- HfTi<sub>2</sub>B<sub>4</sub> (No. 71): DFT-r2SCAN DOS within ~0.2 eV of E<sub>F</sub> 0.287 states/eV per atom, G<sub>VRH</sub> 222.5 GPa, polycrystalline Young's modulus (Hill) 505.1 GPa, isotropic Poisson ratio (VRH) 0.135, aggregate compressional wave velocity V<sub>P</sub> 8.499 km/s, v<sub>t</sub> (polycrystal) 5.521 km/s
- Zr8Cr (I4/mmm): HISS DOS within ~0.2 eV of E<sub>F</sub> 1.176 states/eV per atom
- Bi<sub>2</sub>Ga<sub>2</sub>S<sub>3</sub>Te<sub>3</sub> (No. 160): rev-vdW-DF2 DOS within ~0.2 eV of E<sub>F</sub> 0.092 states/eV per atom
- In<sub>2</sub>Al<sub>3</sub>N<sub>4</sub>P (No. 119), lattice fixed to that of Ga<sub>2</sub>Al<sub>3</sub>N<sub>4</sub>P: DFT-r2SCAN DOS within ~0.2 eV of E<sub>F</sub> 0.031 states/eV per atom
- Sr<sub>2</sub>MnReO<sub>6</sub> (No. 225): DFT-r2SCAN (remark: doubtful) DOS within ~0.2 eV of E<sub>F</sub> 0.454 states/eV per atom, near-E<sub>F</sub> spin polarization -27.21 %, maximum spin magnetic moment on a single atom 3.892 Bohr magnetons
- FeCo<sub>3</sub>N (No. 221): rMGGAC (remark: doubtful) DOS within ~0.2 eV of E<sub>F</sub> 1.371 states/eV per atom, near-E<sub>F</sub> spin polarization -5.02 %, maximum spin magnetic moment on a single atom 3.161 Bohr magnetons
- Au<sub>5</sub>Ag<sub>4</sub>Sb (No. 156): optB88-vdW DOS within ~0.2 eV of E<sub>F</sub> 0.268 states/eV per atom
- CoRuCuAl<sub>2</sub> (No. 99), [001], [100] shear strain component = +3.6%: DFT (LDA) DOS within ~0.2 eV of E<sub>F</sub> 0.709 states/eV per atom
- MnPt<sub>4</sub>CoNi<sub>3</sub> (No. 44), (001)-plane biaxial strain: +1%: DFT-PBEsol DOS within ~0.2 eV of E<sub>F</sub> 1.077 states/eV per atom, near-E<sub>F</sub> spin polarization -35.03 %, maximum spin magnetic moment on a single atom 3.254 Bohr magnetons, strain energy per atom 3.198 meV atom⁻¹, direction-averaged in-plane stress σ<sub>ip</sub> (positive for tension) 3.928 GPa
- BaHfP<sub>2</sub> (No. 129): DFT-HSE06 DOS within ~0.2 eV of E<sub>F</sub> 0.057 states/eV per atom
- Ta<sub>2</sub>Nb<sub>2</sub>VC<sub>5</sub> (No. 160), (0001)-plane biaxial strain: +1.5%: DFT-r2SCAN DOS within ~0.2 eV of E<sub>F</sub> 0.366 states/eV per atom, direction-averaged in-plane stress σ<sub>ip</sub> (positive for tension) 8.500 GPa
- Nb<sub>2</sub>As<sub>2</sub>P (No. 8), lattice fixed to that of Mo<sub>2</sub>As<sub>2</sub>P: rMS-RPBEl DOS within ~0.2 eV of E<sub>F</sub> 0.589 states/eV per atom
- In (I4/mmm), +3% uniaxial strain along [001], other dimensions held: HSE12 DOS within ~0.2 eV of E<sub>F</sub> 0.363 states/eV per atom, mean Fermi speed 18.35 10⁵ m/s
- AgCu<sub>8</sub> (No. 12): DFT (LDA) (remark: doubtful: the k-mesh, or the interpolation on it, may be too coarse) DOS within ~0.2 eV of E<sub>F</sub> 0.303 states/eV per atom
- Zn<sub>2</sub>Fe<sub>3</sub>Ge (No. 166): DFT-PBEsol DOS within ~0.2 eV of E<sub>F</sub> 0.813 states/eV per atom, near-E<sub>F</sub> spin polarization -53.61 %, maximum spin magnetic moment on a single atom 1.948 Bohr magnetons, magnetocrystalline anisotropy energy (positive for an easy axis) -0.032 meV atom⁻¹, MCA energy density (+ easy axis, − easy plane) -0.403 MJ/m³, orbital contribution to the magnetic moment of the most magnetic element 0.055 Bohr magnetons
- Ta<sub>6</sub>V<sub>2</sub>Pd (No. 71), uniaxial strain ∥ [010]: +1.5%, transverse dimensions constant: DFT-r2SCAN DOS within ~0.2 eV of E<sub>F</sub> 0.870 states/eV per atom, strain energy per atom 3.566 meV atom⁻¹, uniaxial stress σ (positive in tension) 4.366 GPa
- UCuAs<sub>2</sub> (No. 129), (001)-plane biaxial strain: +1.5%: DFT-HSE06 DOS within ~0.2 eV of E<sub>F</sub> 0.259 states/eV per atom, near-E<sub>F</sub> spin polarization 33.83 %
- UReB<sub>3</sub> (No. 194), +0.8% [11-20] uniaxial strain: DFT-HSE06 (remark: doubtful: the average over energy may be far from the value at the Fermi level itself, and can even change the other way) DOS within ~0.2 eV of E<sub>F</sub> 0.314 states/eV per atom
- ZrCoAs (No. 129): HISS DOS within ~0.2 eV of E<sub>F</sub> 0.255 states/eV per atom
- Co2GaGe (Fm-3m), +1.5% uniaxial strain along [111]: DFT (LDA) DOS within ~0.2 eV of E<sub>F</sub> 0.672 states/eV per atom, mean Fermi speed 3.004 10⁵ m/s, near-E<sub>F</sub> spin polarization -1.68 %, maximum spin magnetic moment on a single atom 0.435 Bohr magnetons
- Hf2WCr2Mo (C2/m): OFR2 DOS within ~0.2 eV of E<sub>F</sub> 0.541 states/eV per atom
- V<sub>6</sub>O (No. 162): DFT-PBEsol DOS within ~0.2 eV of E<sub>F</sub> 1.404 states/eV per atom
- WRuCo (No. 194): LAK DOS within ~0.2 eV of E<sub>F</sub> 0.498 states/eV per atom
- Ti<sub>6</sub>CoGa<sub>2</sub> (No. 189): TASK DOS within ~0.2 eV of E<sub>F</sub> 1.078 states/eV per atom